| formula | symmetry | functional | elastic constant C11 [GPa] | elastic constant C12 [GPa] | elastic constant C13 [GPa] | elastic constant C33 [GPa] | elastic constant C44 [GPa] | elastic constant C66 [GPa] |
|---|---|---|---|---|---|---|---|---|
| tetragonal ordered Ba₀.₅Sr₀.₅AgSeF | No. 99 | DFT-r2SCAN | 103 | 31.0 | 42.9 | 66.8 | 30.0 | 22.6 |